Simulation summary

We ran PBE on a 2D slab of Bi2Te3 (strained +2% along both in-plane axes) and found that its energy relative to the unstrained cell is 5.314 meV/atom and its mean in-plane stress, positive in tension is 1.251 N/m.

We ran HSE06@PBE on Ga5AlN6 (space group Cm) (at 7.5 GPa) and found that its calculated smallest direct gap is 3.625 eV.

When monoclinic Mg5ZnO6 (space group C2/m) (shear strain of +1.5% between the [001] and [010] directions) is calculated with PBEsol+U, the electron effective mass is 0.33 electron masses.

When monoclinic AlB2N3 (space group C2/m) is calculated with LDA (remark: doubtful: it includes the strain energy of another functional's geometry), the formation energy is -1.18 eV per atom.

We ran r²SCAN on tetragonal La2SbF2Cl (space group P4mm) and found that its formation energy is -3.01 eV per atom.

When orthorhombic ordered Cd0.5Zn0.5Se0.5S0.5 (space group Pmm2) (-2% biaxial strain parallel to (001)) is calculated with PBE (remark: doubtful), the static dielectric constant is 10.7.

We ran GFN1-xTB (tight binding) on GeSi3 (space group R3m) (+2.4% biaxial strain in the (0001) plane, other dimensions held) and found that its calculated smallest direct gap is 0.823 eV.

We ran PBEsol on trigonal CaZrMoO6 (space group P312) and found that its density is 4.492 g/cm³, its mean distance to the nearest neighbour is 1.989 Å, its lattice constant a is 5.305 Å, its lattice constant c is 4.904 Å and its mean distance from the Zr site to its 6 nearest neighbours is 2.081 Å.

We ran PBE on trigonal Co2Ni2PbGe (space group P3m1) (under 5 GPa pressure) and found that its density of states within about 0.2 eV of the Fermi level is 0.879 states/eV per atom.

We ran WC on orthorhombic Ba2LaTaO6 (space group Pmm2) (under 8 GPa pressure) and found that its calculated band gap is 1.74 eV.

We ran r²SCAN on monoclinic ordered GeSe0.5Te0.5 (space group Cm) (-2% biaxial strain parallel to (010)) and found that its hole mass (harmonic mean over directions) is 0.180 m_e, its energy relative to the unstrained cell is 5.267 meV/atom and its mean in-plane stress, positive in tension is -1.609 GPa.

We ran PBE on LiCaCu4 (space group Cmmm) (+1% biaxial strain in the (100) plane) and found that its volume is 16.4 Å³ per atom.

We ran LDA on PtZnGe2 (space group P-3m1) and found that its volume is 17.2 Å³ per atom.

We ran PBEsol on trigonal Mg4TiSiO8 (space group P3m1) and found that its static dielectric constant is 8.7.

When tetragonal ordered BaZr0.5Ti0.5O3 (space group P4/mmm) (uniaxially strained by +3% along [110]) is calculated with rigid-ion Morse (force field), the volume is 13.9 Å³ per atom.

When orthorhombic Tl2Au2SnS4 (space group Ibam) is calculated with PBE, the formation energy is -0.26 eV per atom.

We ran rev-vdW-DF2 on W3MoS8 (space group P-6m2) (remark: doubtful) and found that its electron effective mass is 0.60 electron masses.

We ran LDA on rhombohedral InGaO3 (space group R32) (shear strain of +3% between the [0001] and [1-100] directions) and found that its calculated band gap is 1.25 eV. Experiment gives unstrained InGaO3 (β-Ga2O3 type, C2/m) a band gap of 3.3 eV (approximate).

We ran RPBE on Sr3MgNb2O9 (space group P-3m1) (+1% uniaxial strain along [11-20]) and found that its electron effective mass is 0.70 electron masses.

We ran PET-OMat-S (machine-learned potential) on tetragonal KHg4As3 (space group P4/mmm) (remark: doubtful: it relaxed to a cell whose proportions differ from the given one's by over 8%; without LO-TO splitting) and found that its highest zone-center phonon is 173 cm⁻¹.

When tetragonal Sr2ZrNbO6 (space group P4/mmm) is calculated with BLYP, the density of states within about 0.2 eV of the Fermi level is 0.274 states/eV per atom.

We ran r2SCAN+D3(BJ) on LaAgTa2O7 (space group I-4m2) (-3% uniaxial strain along [110], other dimensions held) and found that its calculated smallest direct gap is 1.542 eV.

We ran WC on cubic AgCu2Al (space group F-43m) (under 3 GPa pressure) and found that its density of states within about 0.2 eV of the Fermi level is 0.257 states/eV per atom and its mean Fermi velocity is 12.69 10⁵ m/s.

We ran PBE on Ge2SiC (space group P3m1) (+1.5% biaxial strain in the (0001) plane) and found that its energy relative to the unstrained cell is 4.474 meV/atom and its mean in-plane stress, positive in tension is 2.880 GPa.